First-principles data

[EAM (force field)] orthorhombic Cu₂Au₃Pd₃ [Immm]: isotropic shear modulus μ (Hill approximation) = 38.92 GPa, isotropic Young's modulus in the Voigt–Reuss–Hill (VRH) scheme = 107.9 GPa, Poisson's ratio from the Hill-averaged bulk and shear moduli = 0.386, v_L (polycrystal) = 3.812 km s⁻¹, transverse sound velocity v_t of the polycrystalline aggregate = 1.641 km s⁻¹, Debye temperature derived from elastic moduli = 224.4 K
[GGA-PBEsol] YCuSnS3 [Ama2], Ag substituting for Cu, 1 in 6: calculated largest gap near E_F = 1.234 eV, calculated energy gap between occupied and unoccupied states = 1.234 eV
[GGA-PBEsol] trigonal Al₂InPSb₂ [P3m1]: Debye temperature derived from elastic moduli = 272.1 K
[DFT-LDA] cubic BiCu₆O₈ [Fm3̄m]: electronic DOS in a window of about ±0.4 eV centered on the Fermi energy = 0.554 states/eV per atom
[r²SCAN] hexagonal Ni₂Mo (101̄1) surface [P6/mmm], t_film = 10.2 Å: surface energy γ = 2.81 J/m^2
[HSE] Ta3Al2 [P4/mbm], (100) surface, 13.8 Å film (remark: doubtful: it includes the strain energy of another functional's geometry): surface energy γ = 2.97 J/m^2
[PBEsol+DMFT] L21 AlCo₂Ta: highest long-lived on-site d-electron moment in the paramagnetic (PM) phase = 0.495 μB, max. instantaneous d moment = 1.457 μB
[GGA-PBEsol] monoclinic W₂Sb₃ [C2/m]: mean atomic volume = 20.9 Å3/atom
[GGA-PBEsol] orthorhombic ordered Ag₄In₀.₅Ga₀.₅SnSb₂ [Fmm2]: mean separation ⟨d⟩ between gallium and its 12 closest neighbors = 3.142 angstrom
[r²SCAN] tetragonal AlZnFe₂ [P4/mmm]: total magnetic moment per atom = 1.23 μ_B/atom
[r²SCAN+D3(BJ)-ATM] InGa3Al2P6 [C2], (100) surface, 11.7 Å film: surface energy γ = 1.08 J/m^2
[r²SCAN] MoVS4, sheet: lattice constant a = 3.187 angstrom, lattice parameter b = 5.536 angstrom, separation of the outermost nuclei along the surface normal = 3.022 angstrom